Calculated properties

Task: estimate the DFT-PBE result for Lu₃Co₃Sb₄ in I4̄3d.
Answer: highest spin moment of any atom 0.140 μB

Q: What does DFT-r2SCAN give for Fe₂Se₃O₉ in P6₃/m?
A: The highest spin moment of any atom is 4.130 μB.

Task: estimate the WC result for a sheet of MnCrO₄ (remark: doubtful).
Answer: highest spin moment of any atom 2.770 μB

Q: What does DFT-r2SCAN give for Ba₄Mg₃NiF₁₆ in Cm?
A: The highest spin moment of any atom is 1.770 μB.